crystal & space group & theory & result \\
\hline
Al2 Mo1 & I4/mmm & PET-OMat-S (machine-learned potential) & mean atomic volume 15.4 Å3/atom \\
Ga4AlPAs4 & I-4m2 & DFT (PBEsol) & calculated smallest valence-to-conduction band gap at the same k-point 0.907 eV \\